Calculated properties

When the step in which adsorbed Rh(CH2CHCH2)3 and adsorbed O react to give adsorbed Rh(CH2CHCH2)2(CH2CHCH) and adsorbed OH on Rh(111) is calculated with rev-vdW-DF2 (remark: this method puts whole depositions too far uphill), the ΔrE for separately adsorbed species is -1.54 eV. We ran rev-vdW-DF2//r2SCAN+rVV10 on the etch step (*Ge)2GeF2 + HCl(g) → (*Ge)GeClF2 + *GeH (HCl breaking the Ge-Ge back bond; once the site has reacted with 1 F2) on Ge(111) covered by 1 ML F (one per top Ge atom) (in-plane supercell area: 1.25 nm2) (remark: not checked against measurements; an adsorbed atom starts beneath the surface; other bonds change too) and found that its energy of reaction, separated reactants to product is 0.06 eV. When the etch step *PH2 + *PH → *P + PH3(g) (PH3 forming from PH2 and a neighbouring PH; once the site has reacted with 3 HBr) on adsorbate-free GaP(110) (lateral cell size: 1.25 nm²) is calculated with RPBE//r2SCAN+rVV10 (remark: not checked against measurements; the initial surface may have a lower form; the product's form varies between like surfaces), the ΔE_rxn (to separated products) is 0.88 eV and the reaction energy, products adsorbed (before desorption) is 0.99 eV. When the reaction Ru(tmm)(CO)* → Ru(CO)* + tmm* on Al/Ru-terminated RuAl(110) (tmm: trimethylenemethane) is calculated with RPBE//rev-vdW-DF2 (remark: this method puts whole depositions too far uphill), the ΔrE for separately adsorbed species is 0.72 eV. When adsorbed CH3C(CH2)NC(CH2)NC(CH3)CH3 → adsorbed CH3C(CH2)NC(CH2)NC(CH2)CH3 + adsorbed H on η2-CuAl(001) with Al/Cu termination, lattice axes labelled so that b < c < a is calculated with rev-vdW-DF2 (remark: not checked against measurements), the ΔrE for separately adsorbed species is 0.14 eV. When the C6H6* → c-[CCHCHCHCHCH]* + H* step on the Pt(111) slab is calculated with optB88-vdW//rev-vdW-DF2 (remark: not checked against measurements), the ΔrE for separately adsorbed species is 1.01 eV. When the reaction Si2H6* → 2 SiH3* on Si-terminated PtSi(011) (axes b < a < c) precovered with 3.8 CH2CHCH2 per nm² (periodic surface cell of 1.58 square nanometres) is calculated with rev-vdW-DF2 (remark: not checked against measurements), the ΔrE for separately adsorbed species is -0.74 eV. We ran RPBE//rev-vdW-DF2 on bond cleavage in HCOOH* yielding CHOH* and O* on the (110) facet of Mo after preadsorption of 2.3 C5H4Et per nm² (periodic surface cell of 1.75 square nanometres) (remark: not checked against measurements) and found that its ΔrE for separately adsorbed species is -0.49 eV. When the etch step (*N)2(*NH)SiF + CH3F(g) → (*N)2SiF2 + *NH(CH3) (CH3F breaking the Si-N back bond (to *NH)) on β-Si3N4(0001) slab covered with 6.0 F/nm² and 6.0 NH/nm² (lateral cell size: 1.50 nm²) is calculated with r2SCAN+rVV10 (remark: not checked against measurements; the path runs on past a lower adduct), the relative energy of the product (separated reactants = 0) is 1.95 eV. We ran rev-vdW-DF2//r2SCAN+rVV10 on the reaction H(g) + CH3* → CH2* + H2(g) (abstraction by a radical) at a surface Si atom on 3C-SiC(001)-2×1 with H on all other surface sites (H on an adjacent Si, 1.52 nm² surface cell) (remark: not checked against measurements) and found that its energy of the separated products relative to the separated reactants is -0.45 eV, its product-complex energy relative to the separated reactants (products adsorbed, not yet desorbed) is -0.49 eV and its desorption energy E_des (gaseous product) is 0.05 eV. When the reaction O-H* + O-Pd(hfac)* → (O)2Pd* + Hhfac (later ligand exchange; following O-H* + Pd(hfac)2 → O-Pd(hfac)* + Hhfac; the grafted Pd is bonded to one O and one OH of the surface) on SiO2 (amorphous, OH coverage 4.1 nm⁻²) (computational cell spanning 1.45 nm^2) is calculated with RPBE//r2SCAN+rVV10 (remark: not checked against measurements; may be largely strain; one patch of a glass that a learned potential made), the reaction energy to the separated products is 2.09 eV, the E_adsorbed products − E_reactants, before desorption is 1.58 eV and the desorption energy of the gaseous byproduct is 0.52 eV. We ran RPBE//r2SCAN+rVV10 on the reaction I* + H* → HI(g) (recombinative desorption) at two top atoms that face each other across a trough (Ge-I and Sn-H) on otherwise H-covered Ge(110) (1.36 nm² cell) (remark: not checked against measurements) and found that its ΔE_rxn (separated products) is 1.38 eV. When the reaction Cl* + H* → HCl(g) (recombinative desorption) at neighbouring atoms of two dimers in one row (Ge-Cl and Ge-H) on otherwise clean Ge0.875Sn0.125(001)-(2×1) coherently strained to Ge (−1.9% strain) (2.56 nm² simulation cell) is calculated with rev-vdW-DF2//r2SCAN+rVV10 (remark: not checked against measurements; a state with two lone dangling bonds may have a lower, spin-polarized form; one random arrangement of the alloy), the ΔE_rxn (separated products) is 1.47 eV, the energy change of reaction up to the adsorbed products is 1.23 eV and the desorption energy E_des (gaseous product) is 0.24 eV. When the reaction Hf(CH3)(NH2)Cp2* → Hf(CH3)Cp2* + NH2* on Hf/N-terminated HfN(100) is calculated with r2SCAN+rVV10//rev-vdW-DF2 (remark: this method puts whole depositions too far uphill), the ΔrE for separately adsorbed species is 0.36 eV. We ran rev-vdW-DF2 on r2SCAN+rVV10 geometries on the reaction S-S + HCl → S-Cl + H-S of one molecule with one S-S bond in amorphous GeS2 (mean over 3 typical bonds) (remark: the same calculation in r2SCAN+rVV10 missed its lab check on reaction energies; a learned potential made the glass; many such bonds gave no path) and found that its reaction energy ΔE referenced to the isolated molecule and the bare glass, negative if favorable is 0.45 eV. When the surface reaction CH2CCHC_ads → CH2CCC_ads + H_ads on CoSi2(110), Co/Si termination is calculated with rev-vdW-DF2 (remark: not checked against measurements), the ΔrE for separately adsorbed species is 0.54 eV. When the reaction Zr-O + H2 → Zr-H + H-O of one molecule with one Zr-O bond in a-Zr2Al2O7 (one bond chosen for a low-lying TS, d(Zr–O) = 2.23 Å, ∠Zr–O–Zr = 87° and 146° from this bond, 7 O on the attacked Zr, 3 Zr on the leaving O) is calculated with PBE0-D3(BJ) on r2SCAN+rVV10 geometries (remark: the same calculation in r2SCAN+rVV10 missed its lab check on reaction energies; a learned potential made the glass; other bonds change too; the search is unsure in glasses with a metal), the reaction energy ΔE referenced to the isolated molecule and the bare glass, negative if favorable is 0.59 eV. We ran r2SCAN+rVV10//rev-vdW-DF2 on the reaction cyclo[C(CH3)CH2CH2CH2CH2]* → cyclo[C(CH3)CH2CH2CH2CH]* + H* on Al-terminated D023-ZrAl3(110) (remark: not checked against measurements) and found that its ΔrE for separately adsorbed species is 0.08 eV. We ran r2SCAN+rVV10//rev-vdW-DF2 on the reaction Ni(cyclo[C(CHCH3)CHCHCHCH])* → Ni* + cyclo[C(CHCH3)CHCHCHCH]* on Ni/Si-terminated NiSi(010) (axes b < a < c) (remark: this method puts whole depositions too far uphill; a bond is so stretched that an adsorbate may be little more than its pieces) and found that its ΔrE for separately adsorbed species is -0.38 eV. We ran optB88-vdW//rev-vdW-DF2 on dissociation of adsorbed cyclo[C(CH2O)CHCHCHCH] into cyclo[C(CH2)CHCHCHCH]* and O* on Ir(100) (remark: not checked against measurements) and found that its ΔrE for separately adsorbed species is -0.26 eV. We ran r2SCAN+rVV10//rev-vdW-DF2 on the reaction NH3* → NH2* + H* on Al-terminated NiAl(100) (remark: not checked against measurements) and found that its ΔrE for separately adsorbed species is -1.05 eV. We ran RPBE//r2SCAN+rVV10 on the reaction O-H* + O-Ta(NMe2)4* → (O)2Ta(NMe2)3* + HNMe2 (later ligand exchange; following O-H* + Ta(NMe2)5 → O-Ta(NMe2)4* + HNMe2; the grafted Ta is bonded to two O and one OH of the surface) on hydroxylated monoclinic-phase HfO2(001) at 7.6 bridging OH per nm² (computational cell spanning 1.06 nm^2) (remark: not checked against measurements; other bonds change too) and found that its reaction energy to the separated products is -2.21 eV and its desorption energy of the gaseous byproduct is -1.28 eV. When the reaction SiH3Cl* → SiH2Cl* + H* on Si-terminated IrSi(011) (axes b < a < c) precovered with 2.5 CH2CHCH2 per nm² (periodic surface cell of 1.57 square nanometres) is calculated with optB88-vdW//rev-vdW-DF2 (remark: not checked against measurements), the ΔrE for separately adsorbed species is -1.84 eV. When the reaction Ti(N(CH3)2)2Cl2* → Ti(N(CH3)2)2Cl* + Cl* on Si/Ti-terminated C54-TiSi2(131) (axes a < b < c) is calculated with rev-vdW-DF2 (remark: this method puts whole depositions too far uphill), the ΔrE for separately adsorbed species is -0.90 eV.